Computed values

1. KNa<sub>2</sub>Cl<sub>3</sub> (Immm): WC hole mass (harmonic mean over directions) 1.492 m_e, shear modulus (Hill average) 11.86 GPa, Young's modulus (Hill average) 30.08 GPa, Poisson's ratio (Hill average) 0.268, longitudinal speed of sound in a polycrystal 4.228 km/s
2. HfTiO4 (P2/c), (001) surface, 7.7 Å film: HSE06 electron affinity 3.2 eV